When PtSTe in #160 is calculated with r²SCAN+rVV10, the DOS within ~0.2 eV of EF is 0.300 states/eV per atom and the mean carrier speed at the Fermi energy is 3.936 10⁵ m/s.
When ZrWTaC₃ in #156 is calculated with DFT-PBEsol, the DOS within ~0.2 eV of EF is 0.342 states/eV per atom.
We ran DFT (LDA) on HfZrVTe₆ in #156 (ε_[11̄00] = +1.5%, uniaxial) and found that its DOS within ~0.2 eV of EF is 0.513 states/eV per atom, its degree of spin polarisation around EF is 35.40 % and its maximum local spin moment is 1.198 Bohr magnetons.
When CaZnGeSb₂ in #187 is calculated with DFT (LDA), the DOS within ~0.2 eV of EF is 0.307 states/eV per atom.
We ran DFT-PBE on Pd₆GeSi₂ in #174 (6 GPa) and found that its DOS within ~0.2 eV of EF is 0.235 states/eV per atom.
When NbTa3Si4 in Pmmm is calculated with DFT-PBE, the DOS within ~0.2 eV of EF is 0.404 states/eV per atom.
When MgAgZn2 in Fm-3m (at 8 GPa) is calculated with DFT-PBEsol, the DOS within ~0.2 eV of EF is 0.212 states/eV per atom and the mean carrier speed at the Fermi energy is 12.93 10⁵ m/s.
When TiMg in R-3m is calculated with DFT-PBEsol, the DOS within ~0.2 eV of EF is 0.763 states/eV per atom.